DFT results

With optB86b-vdW, we obtain for a 5-layer stack of BN in Ab Bc Ab Ba Cb stacking (sites lettered from the bottom, anions in capitals) (remark: not checked against measurements) a difference in mean electrostatic potential at the atomic sites (layer 2 minus layer 1, counted from the bottom) of 156.9 mV, a difference in mean electrostatic potential at the atomic sites (layer 3 minus layer 2, counted from the bottom) of -135.3 mV, a difference in mean electrostatic potential at the atomic sites (layer 4 minus layer 3, counted from the bottom) of -8.2 mV and a difference in mean electrostatic potential at the atomic sites (layer 5 minus layer 4, counted from the bottom) of -161.1 mV. Calculations on the reaction As (adatom) + Ge (top layer) → As (top layer) + Ge (adatom) (an adatom's exchange into the top layer) on 2×1 reconstruction of the clean Ge(001) surface (2.56 nm² cell) with r²SCAN+rVV10 yield a zero-point correction to the activation barrier of -0.01 eV and a zero-point vibrational contribution to the energy of reaction of 0.00 eV. With rev-vdW-DF2//r²SCAN+rVV10, we obtain for the reaction aniline → NHPh* + H* (by N-H scission) on bare Cu(110) (1.08 nm² cell) (remark: not checked against measurements) an annealed-surface reaction energy, separated reactants to adsorbed products of -0.96 eV. Calculations on nitrogen substituting for oxygen in amorphous indium gallium zinc oxide (In:Ga:Zn = 1:1:2) (at an O site originally bonded to Zn at 1.92 Å, Zn at 1.95 Å, In at 2.11 Å) with DD-PBE0 (remark: a learned potential made the glass; not checked against measurements, and a related check on crystals missed; a single hole may be bound too weakly; one site in one model; includes a lasting rearrangement of the glass) yield a transition level ε(+1/0) measured down from the CBM of 0.61 eV and a transition level ε(+1/0) measured from the VBM of 2.85 eV. With ωB97M-V//ωB97X-D3(BJ), we obtain for the gas-phase dissociation GaH3(PMe3)⁺ (in loosely held pieces) → GaH2(PMe3) + H⁺ (remark: not checked against measurements) an energy of dissociation at 0 K of 9.36 eV. Calculations on the gas-phase reaction of W(CO)5 with SiH2Cl2 giving the oxidative-addition product WH(SiHCl2)(CO)5 with ωB97X-D3(BJ) yield a W Hirshfeld charge (first reactant) of 0.13 e, an internuclear distance of the reacting Si–H bond in the second reactant of 1.47 Å, a MBO(Si–H) for the reacting bond in the second reactant of 0.94 and a Si Hirshfeld charge (reactant 2) of 0.35 e. With r²SCAN+rVV10, we obtain for the reaction In* + 3 F* + 3 CH4(g) → In vacancy + In(CH3)3(g) + 3 HF(g) at a top In atom (originally bonded to 6 F) on (01-12) surface of InF3 (1.17 nm² cell) (remark: this method missed its lab check on which materials etch) an energy of the overall reaction per atom removed of 7.82 eV. Calculations on the gas-phase reaction CH2CHCHCO → CH2CHCH + CO with a collision-limit estimate on ωB97M-V//PBE0-D3(BJ) with Lindemann falloff (remark: not checked against measurements; a species has a lower, rearranged form; the products need a change of spin) yield a log10 of the upper-bound first-order rate constant (s⁻¹) at 300 °C under 100 Pa of N2 of -7.4. With r²SCAN+rVV10//rev-vdW-DF2, we obtain for the reaction AlH(CH3)2Br* + TaBr4* → Al(CH3)2Br* + TaHBr4* on Al-terminated Al3Ta(110) (remark: this method puts whole depositions too far uphill) a reaction energy with each species adsorbed separately of -0.13 eV. With transition-state theory on HSE06-D3(BJ)//r²SCAN+rVV10, we obtain for the reaction O-H* + Hf(NEtMe)4 → O-Hf(NEtMe)3* + HNEtMe (Hf(NEtMe)4 = tetrakis(ethylmethylamido)hafnium) at a full inhibitor layer of acetic acid (bound by AcOH + OH* → C2H3O2* + H2O; 3.4 per nm²) on amorphous SiO2 with 4.1 OH per nm² (1.45 nm² cell, gas at 10 Pa) (remark: not checked against measurements; from a constrained structure, not a true saddle; one patch of a glass that a learned potential made; the slab has a lower form; with estimated vibrations) an Ea(from adsorbed state, 250 °C) in the Arrhenius rate law of 0.67 eV, a log10 of the first-order rate constant for reaction of the adsorbed species, in s⁻¹, at 250 °C of 6.6, a log10 of the reverse rate constant in s⁻¹ at 250 °C of 5.3 and a log10 of the reaction probability per impingement at T = 250 °C of -9.9. Calculations on the reaction SiI3N(C(CH3)(NCH3))(CH3)* → Me-amd* + SiI3* on Sc/Si-terminated ScSi(010) (axes c < a < b) (Me-amd: N,N'-dimethylacetamidinate) with harmonic transition-state theory on r²SCAN+rVV10//rev-vdW-DF2 (remark: the same calculation in rev-vdW-DF2 missed its lab check on barriers; the program warned about an electronic state; it probably has a faster way to split; only an estimate, as no saddle converged; a reactant or product has no intact minimum) yield a log10 of the backward rate constant in site⁻¹ s⁻¹ at 300 °C and unit coverages of -16.4. With rev-vdW-DF2, we obtain for the reaction Ti(CH3CH(CH3)O)3N* → Ti(CH3CH(CH3)O)2N* + CH3CH(CH3)O* on N/Ti-terminated TiN(100) (remark: this method missed its lab check) a forward activation barrier from the adsorbed reactant of 1.09 eV. Calculations on the gas-phase dissociation Mo(acac) → Mo + acac (acac: acetylacetonato) with PBE0-D3(BJ)//ωB97X-D3(BJ) (remark: not checked against measurements; a ground state's spin is unsure) yield a BDE(0 K) of 3.02 eV. With ωB97M-V/SMD//B3LYP-D4, we obtain for the first intermediate in the aqueous cleavage of the Si-O bond of Si(OH)3-OSiH3 (a cluster model of SiO2) by water (helped by acetic acid) (3 further explicit waters, etchant at 1 mol/L, associative path; at this point: adduct) a Wiberg bond order (WBO) of the silicon–oxygen bond to the leaving group of 0.61, a central Si atomic charge (IAO) of 1.88 e and an IAO charge q(O) of the leaving atom of -1.04 e. Calculations on the aqueous cleavage of the Si-Si bond of Si(OH)3-SiH3 (a cluster model of silicon) by F⁻ (6 further explicit waters, etchant at 1 mol/L, associative path) with r²SCAN-D4/SMD//B3LYP-D4 (remark: this method missed its lab check) yield a Gibbs free energy change from the separated reactants to the product complex at 25 °C of -98.4 kJ mol⁻¹. Calculations on the reaction TaH2Cp2* → TaH2(Cp)* + (Cp)* on Si-terminated TaSi2(10-12) with rev-vdW-DF2 (remark: this method missed its lab check; the barrier may be far too high, as the path may not begin at the reactant's lowest pose) yield a forward activation barrier from the adsorbed reactant of 1.27 eV. With ωB97X-D3(BJ), we obtain for the gas-phase ligand-exchange TS for MoOF4 + AlH3 → MoH(O)F3 + AlH2F (singlet path, step 2 of 2) a r(Al–F) for the bond made in the reaction of 1.72 Å and an Al-F Mayer bond order (bond formed by the reaction) of 0.79. Calculations on the reaction Hf(TMEDA)* + 4 F* → Hf vacancy + HfF4(TMEDA)(g) (TMEDA = tetramethylethylenediamine) at a top Hf atom (originally bonded to 5 F and 1 O) on amorphous HfO2 surface with an F coverage of 6.7 nm⁻² (1.19 nm² cell) with rev-vdW-DF2//r²SCAN+rVV10 (remark: not checked against measurements; a state may be metastable; one patch of a glass that a learned potential made; the surface is metastable, as it has a lower form) yield an E_des of the etch product of 3.34 eV. Calculations on O2* on Ir(111) with optB88-vdW//rev-vdW-DF2 (remark: the same calculation in rev-vdW-DF2 missed its lab check on binding energies) yield a Gibbs adsorption energy within the harmonic approximation at 200 °C and 10 Pa of -0.38 eV, a Gibbs adsorption energy within the harmonic approximation at 300 °C and 10 Pa of -0.12 eV and a Gibbs adsorption energy within the harmonic approximation at 400 °C and 10 Pa of 0.12 eV. Calculations on carbon-site indium in 4H-SiC (P6_3mc) (on the 2b site with 4 Si neighbours at a mean 1.88 Å) with DD-RSH-CAM yield a nearest-neighbor In-Si distance (charge state +4) of 2.38 Å, a distance of the In atom from the lattice site, charge +4 of 0.11 Å, a nearest-neighbor In-Si distance (charge state +3) of 2.37 Å, a distance of the In atom from the lattice site, charge +3 of 0.08 Å, a nearest-neighbor In-Si distance (charge state +2) of 2.36 Å and a distance of the In atom from the lattice site, charge +2 of 0.02 Å. With LAK, we obtain for Zn5Rb2Sb4 (Cmcm) (r2SCAN structure, axes b < a < c) (remark: without dispersion, so weakly bound layers or chains may lie too far apart; its Fermi surface is small, so slight doping could change this greatly; it has a gap, or nearly one, in some functional, so may be no metal) an average carrier speed at the Fermi level of 4.05 ×10⁵ m/s. With r²SCAN on r²SCAN+rVV10 geometries, we obtain for a substrate-free ZrO2 film 8 cation layers thick, cut parallel to the (100) plane of the tetragonal P42/nmc crystal (indexed on a 3.6 × 3.6 × 5.2 Å cell, with 3 HF taken up on each face per 37 Å² cell) (remark: not checked against measurements; it may have no barrier to the lower form; only metastable) a surface energy σ (mean of both faces, relative to the crystal and free HF at 0 K) of -0.87 J/m2 and an E_rel w.r.t. monoclinic P21/c bulk and HF(g) at 0 K of -174.4 meV per cation. Calculations on loss of one H atom from adsorbed CHC to the surface, forming C2* and H*, on Si-terminated Mo5Si3(110) with optB88-vdW//rev-vdW-DF2 (remark: the same calculation in rev-vdW-DF2 missed its lab check; the barrier may be far too high, as the path may not begin at the reactant's lowest pose) yield a forward activation barrier from the adsorbed reactant of 1.69 eV. Calculations on Sc- and Ta-codoped o-ZrO2 (Pca2₁), Sc at 6.25% and Ta at 6.25% of the cation sublattice (stress-free, one quasi-random Zr28Sc2Ta2O64 cell, lowest unconstrained path found for polarization reversal in 32 formula units) with r²SCAN+rVV10 yield a volume per cation site at the transition state of 33.72 Å3 and a calculated E_gap (at the transition state) of 4.36 eV. With ωB97X-D3(BJ), we obtain for the gas-phase ligand-exchange TS for Rh(CH2CHCH2)3 + SiH2Cl2 → Rh(CH2CHCH2)2Cl + SiH2ClCH2CHCH2 (singlet path) an imag. freq. (abs. value) of 94 cm⁻¹ and a sum of Hirshfeld atomic charges Σq over the fragment from reactant 1 of 0.55 e. With r²SCAN+rVV10, we obtain for the reaction SiH3(g) + Cl* → SiH3Cl(g) (abstraction by a radical) at a surface Si atom on Cl-terminated Si(111) (1.15 nm² cell) (remark: not checked against measurements) a reactant Ead (negative for exothermic adsorption) of -0.15 eV, an overall reaction energy ΔE (isolated reactants → isolated products) of -0.51 eV, an energy change on going from infinitely separated reactants to surface-bound products, before any desorb of -0.80 eV and a desorption energy E_des of the gaseous product of 0.30 eV. With DFT (LDA), we obtain for anatase TiO2 with 4 interstitial H and 1 Ti vacancy in 16 formula units (lowest arrangement found, stress-free, space group P-4) (remark: not checked against measurements) a calculated E_gap of 2.08 eV. With r²SCAN-D4/SMD//B3LYP-D4, we obtain for the aqueous oxidation of the Si-H bond of SiH2F-H by HO2⁻ (3 further explicit waters, etchant at 1 mol/L, multistep oxidation) (remark: this method missed its lab check) a free energy of activation ΔG_act (25 °C, max. rise from reactants or any prior minimum) of 36.5 kJ mol⁻¹ and a log10 of the pseudo-first-order Eyring rate constant per bond in s⁻¹ at 25 °C and 1 mol/L etchant of 6.4. With DFT-r2SCAN, we obtain for the (114)[1-10] symmetric tilt grain boundary in C11b WSi2 a radius of the largest empty sphere, measured to the nearest atom center of 2.04 Å. Calculations on MoO2Cl2 adsorbed on a full inhibitor layer of C6H6 (bound by C6H6 → C6H5* + ½ H2; 2.6 per nm²), less one molecule per cell, on clean Mo(110) surface (1.54 nm² cell) with transition-state theory on rev-vdW-DF2//r²SCAN+rVV10 (remark: not checked against measurements; with estimated vibrations) yield a molecular desorption activation energy from the local Arrhenius slope at 400 °C of 4.95 eV, a log10 of the first-order rate constant for molecular desorption in s⁻¹ at 250 °C of -29.5, a log10 of the first-order rate constant for molecular desorption in s⁻¹ at 400 °C of -18.9 and a log10 of the first-order rate constant for molecular desorption in s⁻¹ at 550 °C of -12.1. With DFT-HSE06, we obtain for oxygen-site nitrogen neighboring oxygen-site fluorine in β-Ga2O3 (C2/m) (in its lowest form at each charge) (remark: not checked against measurements) a relaxation volume in charge state 0 of 4.4 Å3, a rate of change of formation energy with (001) in-plane biaxial tensile strain at charge 0 of -77 meV/% and a slope of defect formation energy vs. axial tensile strain, uniaxial stress in the [100] direction, q = 0 of -22 meV/%. With scalar-relativistic r²SCAN, we obtain for an isolated Na⁰–Sn⁰ atom pair (lowest electronic state found, the interaction energy over the bare nuclei's repulsion) (remark: not checked against measurements; the basis may hold a barely bound electron too tightly) a screening function Φ(R = 0.2 Å) of 0.251.